compound & space group & case & method & result \\
\hline
LaY3Ge2Mo2O16 & C2 & +3% biaxial strain in the (010) plane & r2SCAN meta-GGA & a 7.521 Å; b-axis lattice constant 10.89 Å; length of lattice vector c 7.494 Å; crystallographic density D$_{x}$ 5.404 g/cm^3; average nearest-neighbor distance ⟨d$_{NN}$⟩ 1.889 Å; minimum first-shell coordination distance d$_{min}$ of Ge 1.789 Å \\
Cu$_{2}$CdSiS$_{2}$Se$_{2}$ & Fmm2, orthorhombic & - & HSE06 hybrid DFT & volume per atom 21.0 A^3/atom \\
Zr$_{2}$PtIr$_{3}$Si$_{4}$ & P-4m2, tetragonal & fixed Zr$_{2}$PtNi$_{3}$Si$_{4}$ cell & vdW-DF2 & theoretical band gap 0.00 eV \\
Li$_{2}$RhGa & F-43m, cubic & biaxial ε$_{∥}$ = -2.4%, (001) plane & DFT-LDA & theoretical band gap 0.00 eV \\